1. the reaction CH3OH* → CH2OH* + H* on Ru(0001) precovered with 5.9 O per nm², 1.02 nm² cell: harmonic transition-state theory on RPBE//rev-vdW-DF2 (remark: the barrier may be too high, as the path starts above the reactants' lowest state; any barrier to entering the layer is left out) log10 of the probability of reaction per impinging gas molecule at 300 °C, provided the layer does not block it -11.7
2. reaction Ir(EtCp)(chd)* → Ir(EtCp)* + chd* on Ir(211) precovered with 7.7 NH per nm², 1.82 nm² cell, chd: 1,3-cyclohexadiene: harmonic transition-state theory on optB88-vdW//rev-vdW-DF2 (remark: the same calculation in rev-vdW-DF2 missed its lab check on clean surfaces' barriers; the barrier may be too high, as the path starts above the reactants' lowest state; may be too fast, as any rise to the separated fragments isn't counted) log10 of the probability of reaction per impinging gas molecule at 300 °C, provided the layer does not block it -0.6